| Crystal | Symmetry | Case | Theory | Remark | Surface energy [J m-2] |
|---|---|---|---|---|---|
| chalcopyrite InCuSe2 | I-42d, tetragonal | (110) slab, 4.1 Å film | DFT (LDA) | doubtful: it includes the strain energy of another functional's geometry | 0.54 |
| SnZnCdNi | P3m1, trigonal | (11-20) slab, 8.4 Å film | DFT-PBE | doubtful: it includes the strain energy of another functional's geometry | 0.69 |